Computed values

- Ni<sub>2</sub>ZnAl<sub>2</sub> (space group P-3m1), neutral Vac<sub>Ni</sub>, 30-atom cell, from the pure elements: HSE06 hybrid DFT (remark: doubtful: it includes the strain energy of another functional's geometry) formation enthalpy 1.48 eV
- Cd<sub>6</sub>Zn<sub>2</sub>SSe<sub>7</sub> (space group P3m1), neutral S<sub>i</sub>, 48-atom cell, from the pure elements: HSE06 hybrid DFT (remark: doubtful: it includes the strain energy of another functional's geometry) formation enthalpy 1.15 eV